LAK on r²SCAN geometries run on amorphous indium gallium zinc oxide with an atomic ratio of In:Ga:Zn = 3:1:1, O atom (bonded to 1 In, 1 Ga and 1 Zn at 1.81 to 2.20 Å), non-defective cell, melt-quench realization 2 (remark: such values missed their lab check; a learned potential made the glass) finished: ¹⁷O quadrupole coupling constant (C_Q) = -3.32 MHz
CCSD(T)//ωB97X-D3(BJ) run on electron-impact dissociative attachment of TaCl3I gas forming TaCl3 and I⁻ (remark: not checked against measurements; a ground state's spin is unsure) finished: 0 K thermochemical limit for the reaction = -0.12 eV
vdW-DF2 run on Hf(NEt2)4 adsorbed on bare Mo(110), molecular adsorption, coverage 0.65 nm⁻² finished: shortest bond from adsorbate N to surface Mo = 2.53 Å
ωB97X-D3(BJ) run on gaseous MoCl2⁺, quartet, cation of: molybdenum dichloride finished: Hirshfeld charge q(Mo) = 0.93 e, Hirshfeld net atomic charge on each chlorine = 0.04 e, Hirshfeld spin population on the Mo atom = 2.87, Hirshfeld spin population on each Cl atom = 0.07